Within r2SCAN+D3(BJ), W2ReSSe5 (space group Cm) is found to have a shortest bond length from Re to its first coordination sphere of 2.366 Å and a distance from rhenium to the furthest atom in its first coordination sphere of 2.535 Å.
Within r2SCAN, Re1 V1 (space group P2_1/m) is found to have a shortest bond length from Re to its first coordination sphere of 2.562 Å and a distance from rhenium to the furthest atom in its first coordination sphere of 3.072 Å.
Within HSE06+D3, Mo1 Re1 Se5 Te1 V1 (space group Cm) is found to have a shortest bond length from Re to its first coordination sphere of 2.479 Å and a distance from rhenium to the furthest atom in its first coordination sphere of 2.487 Å.